First-principles data

| crystal | symmetry | system | functional | remark | result |
|---|---|---|---|---|---|
| a-In–Ga–Zn–O with cation ratio In:Ga:Zn = 3:1:1 | - | In atom (bonded to 5 O; 3.74 Å from the defect) at an O vacancy with one H 4.0 Å away (charge -1; as H on metal; the missing O was bonded to 2 In and 2 Zn; the metals nearest to the vacant site are Ga at 1.6 Å, In at 1.6 Å, Zn at 2.1 Å, Ga at 3.2 Å and Zn at 3.4 Å) | r2SCAN meta-GGA | such values missed their lab check, which had only other elements; a learned potential made the glass; it may ionize in a larger cell; metals trap two of the electrons, and in HSE06 such forms are almost never as stable as charge +1 | ¹¹⁵In nuclear quadrupole coupling constant (C_Q) 317 MHz; η$_Q$ 0.85 |
| gaseous NbCl5(OMe2) | - | name: pentachloro(dimethyl ether)niobium | ωB97X-D3(BJ) | - | Hirshfeld charge on Nb 0.72 e; minimum Hirshfeld charge on a single Cl atom -0.19 e; most positive Hirshfeld charge on a single Cl atom -0.11 e; Hirshfeld charge of the dimethyl ether ligand 0.18 e |
| TaC | Fm$\bar{3}$m, No. 225 | osmium diffusion by exchange with a vacancy, substitutional on the C site, paired with V_C | r2SCAN meta-GGA | - | osmium Bader net charge in the minimum-energy state -1.52 e; local magnetic moment on Os in the most stable configuration 0 Bohr magnetons; ground-state relaxation volume 14.0 Å³; shortest Os-Ta distance in the lowest-energy state 2.42 Å |
| (101)-oriented alpha-cristobalite SiO$_2$ with 4.9 Q3 Si-OH surface sites per nm² | - | band of the Si-O stretch of OH bonded to Si (mixed with the motion of the slab's own bonds; the lower in wavenumber of 2 such; one mode per cell) at the reacting site before the step O-HfCl3* + H2O2 → O-HfCl2(OOH)* + HCl (earlier: HfCl4 binds at O-H and loses Cl as HCl), A$_{cell}$ = 1.6 nm² | r2SCAN+rVV10 | not checked against measurements | per-cell infrared absorption intensity for light polarized normal to the surface 30 km/mol |
| cross-layer V_Te–C_Te complex in freestanding single-layer 2H-MoTe$_2$ | - | - | r2SCAN+rVV10 | such values missed their lab check | (-/2-) thermodynamic transition level above the valence band edge 1.66 eV; (-/2-) thermodynamic transition level below the conduction band edge -0.49 eV; Fermi-level position of the -1/-2 charge-state transition, with the vacuum level as zero -3.41 eV |
| bare ruthenium (0001) substrate | - | band of the up-and-down vibration of H bonded to three Ru (mixed with the in-plane vibration of H bonded to three Ru; one mode per cell) at the reacting site after the step BH3 → BH2* + H*, A$_{cell}$ = 1.0 nm² | r2SCAN+rVV10 | the product may have lower forms | portion of the band attributable to the stated motion 79 % |
| bare Pd(111) | - | O atom (in O2; bonded to O, and to Pd of the surface) of reacted O3 (split into O2 (on Pd) and O (on Pd)), coverage 0.95 per nm² | r2SCAN ΔSCF on r2SCAN+rVV10 geometries | not checked against measurements; other products may be lower | O 1s XPS BE shift (ref. O bonded to O in O$_3$ gas, adsorbate-free surface WF added) -5.92 eV; initial-state component of the O 1s binding-energy shift with respect to O bonded to one other O in the free O$_3$ molecule (vacuum-referenced by adding the adsorbate-free surface's work function) -0.59 eV; final-state contribution ΔE$_{final}$ to the O 1s BE shift from O bonded to a neighboring O in gaseous O$_3$ (vacuum-referenced by adding the adsorbate-free surface's work function) -5.33 eV |
| tungstenite (WS$_2$) | P6$_3$/mmc, No. 194 | V$_{\mathrm{W}}$-C$_{\mathrm{S}}$, 2H, measured lattice constants, charge state 0, point group C1 | RPBE | - | mean C–S distance (defect C to 3 S neighbours) 1.808 Å |
| single Cl atom inserted into amorphous Mo$_2$C | - | single cell, most stable site, neighbours Mo 2.35, 2.40, 2.42, 2.47, 2.52 Å | r2SCAN meta-GGA | a most stable site has a host atom moved to another place, and a lower one may have been missed; a learned potential made the glass | Cl Bader charge -0.77 e; approximate partial volume of Cl 10.9 Å³; maximum atomic displacement in the host (occurring for Mo) 1.69 Å |
| InP | - | Ag$_{\mathrm{In}}$, overall spin moment 1 μB when the defect charge is -1, 0 μB when it is -2 | r2SCAN meta-GGA | - | generalised configuration coordinate offset ΔQ between the -1 and -2 charge states 2.07 amu^½ Å; largest atom displacement on changing charge state, -1/-2 0.07 Å |
| IrSi | Pnma, No. 62 | cobalt diffusion by exchange with a vacancy, at a Si lattice site with a paired Si vacancy, cell axes ordered b < a < c | optB86b-vdW on r2SCAN geometries | the same calculation in r2SCAN missed its lab check; an upper bound | activation energy of diffusion at a fixed vacancy concentration 0.38 eV |
| In$_2$O$_3$ (amorphous) | - | O atom (bonded to 4 In; 3.12 Å from the defect) at an O vacancy holding two H (charge +2; as one H on metal and a hydroxyl; the missing O was bonded to 4 In; nearest metals In at 2.0 Å, In at 2.3 Å, In at 2.4 Å, In at 2.9 Å and In at 4.0 Å) | r2SCAN meta-GGA | not checked against measurements; a learned potential made the glass; without the cell's charged background, about 0.2 eV higher per unit of positive charge; with the core hole its sign may differ | initial-state O 1s core-level binding energy shift relative to the O average in the defect-free film 0.26 eV; initial-state O 1s core-level shift (CLS) from the same atom's binding energy in the pristine structure 0.07 eV |